DFT results

Calculations on Pb substituting for In in CuAu-ordered CuInS2 in P-4m2 (1 in 8) with DFT-r2SCAN yield an a of 3.972 Å, a cell length c of 5.481 Å, a ⟨d⟩ from the doped site to its 4 NNs of 2.717 Å and a volume change per atom of 1.872 %.

With DFT-r2SCAN, we obtain for B2 ScCo an a of 3.139 Å, a density ρ of 5.580 g/cc, an average nearest-neighbor distance of 2.718 Å and a separation of the closest pair of atoms of 2.718 Å. As measured, it has a = 3.16 Å (CsCl type).

With DFT-PBEsol, we obtain for Zr substituting for Hf in HfFe5 in F-43m (1 in 4) an a of 6.703 Å, a ⟨d⟩ from the doped site to its 16 NNs of 2.819 Å and a volume change per atom of 0.333 %.

With DFT-r2SCAN, we obtain for Li substituting for Sn in Sn6SiO8 in I-4m2 (1 in 12) an a of 7.198 Å, a cell length c of 10.29 Å, a ⟨d⟩ from the doped site to its 2 NNs of 1.869 Å and a volume change per atom of -4.103 %.